Crystal & Case & Method & Remark & Result \\
\hline
monoclinic hafnium(IV) oxide & defect pair of an oxygen vacancy and fluorine at the oxygen position, first O site 4-coordinate by Hf, mean 2.20 Å, second O site 3-coordinate by Hf, mean 2.08 Å, spin-only moments 0 μB (charge -1) and 1 μB (charge -2) & DFT (r2SCAN) & a lower electronic state was found; one charge would lose its carrier to a band; such barriers missed their lab check, and real ones can be far lower & classical capture barrier from the configuration-coordinate curves (electron capture at charge -1) 0.23 eV \\
low-density a-InGaZnO$_{4}$ (ρ = 5.24 g/cm³) & O atom (bonded to 2 In and 1 Ga; 2.80 Å from the defect) at interstitial H (charge +1; as a hydroxyl; nearest metals Zn at 2.4 Å, In at 2.6 Å, Zn at 2.6 Å, Zn at 2.8 Å and In at 2.9 Å) & LAK on r2SCAN geometries & such values missed their lab check; a learned potential made the glass & quadrupole coupling C_Q of ¹⁷O 5.10 MHz \\